Calculated properties

Formula; Symmetry; Case; Method; Result; lab value
Sc2BrCl2; #12; -; DFT-r2SCAN; volume 24 Å³ per atom; -
MoZnO4; #227; -; DFT-r2SCAN; total magnetic moment per atom 0.0 μ_B/atom; -
FeK4Te3O12; #160; -; DFT-r2SCAN; volume 14 Å³ per atom; -
BeLiPS4; #112; -; r2SCAN+rVV10; "density 2.24 g/cc; formation energy with respect to competing phases 51 meV/atom; atomization energy per atom 3.85 eV/atom"; -
YAuO2; R-3m; -; r2SCAN+rVV10; "density 8.09 g/cc; formation energy with respect to competing phases 90 meV/atom; atomization energy per atom 5.92 eV/atom"; -
Sn4SF6; #146; -; rev-vdW-DF2; E_f -2.0 eV/atom; -
Ti8CoOs3; P4/mmm; -; DFT-r2SCAN; E_f -0.5 eV/atom; -
AlTlO2; #227; -; G₀W₀@r2SCAN (with r2SCAN's spin-orbit coupling added); "calculated lowest direct energy gap at the G0W0 level including spin–orbit interaction 3.26 eV; calculated offset of the smallest direct gap above the band gap in G0W0 with SOC 0.00 eV"; -
RbCoO2; I-42d; transition: Néel; r2SCAN+rVV10 fit to orders, mean field; Néel temperature in the mean-field approximation from a fit to the energies of magnetic configurations 1219 K; -
Ti2Fe2Ca4O11; #9; -; r2SCAN+U; calculated E_gap 1.4 eV; -
AuEuSi; #187; -; DFT-r2SCAN; calculated E_gap 0.0 eV; -
Mn2Fe; P-3m1; -; DFT-r2SCAN; total magnetic moment per atom 0.3 μ_B/atom; -
Au7Pd2Sc; #65; -; DFT-r2SCAN; volume 17 Å³ per atom; -
UOTe; #129; -; DFT-PBE; "density 9.47 g/cc; formation energy with respect to competing phases -52 meV/atom; atomization energy per atom 5.95 eV/atom; N(EF) 1.92 per eV per atom"; density 10.55 g/cm³ (tetragonal)
Cu2CeSi2; #139; nonmagnetic calculation; DFT-r2SCAN; calculated E_gap 0.0 eV; Cu2CeSi2 (I4/mmm): band gap 0 eV (a metal, no gap)
stibioclaudetite (SbAsO3); #14; -; r2SCAN+D4; "density 5.05 g/cc; formation energy with respect to competing phases -17 meV/atom"; -
CsPaTe3; Pm-3m; -; r2SCAN+rVV10; "density 6.00 g/cc; formation energy with respect to competing phases 8 meV/atom; atomization energy per atom 4.17 eV/atom"; -
NaCuSe; P63/mmc; -; DFT-r2SCAN; "density 4.60 g/cc; atomization energy per atom 3.23 eV/atom"; -
CrMo2B2; #127; -; DFT-PBEsol; volume 10 Å³ per atom; -
Sr2Pd3Hg; R-3m; -; DFT-r2SCAN; total magnetic moment per atom 0.0 μ_B/atom; -
Re4P; #194; -; DFT-PBE; bulk elastic modulus 327 GPa; -
Mg3Eu2Ca4; #140; -; DFT-PBE; "density 2.70 g/cc; atomization energy per atom 1.81 eV/atom; N(EF) 1.02 per eV per atom"; -
BiSnAlBa; #139; -; DFT-r2SCAN; total magnetic moment per atom 0.0 μ_B/atom; -
RhFe2P; #82; -; DFT-r2SCAN; volume 12 Å³ per atom; -